Calculated properties

crystal, symmetry, system, functional, electron affinity (EA) [eV]
LaOS (110) surface, Cmce, film thickness 10.7 Å, GGA-PBEsol, 1.82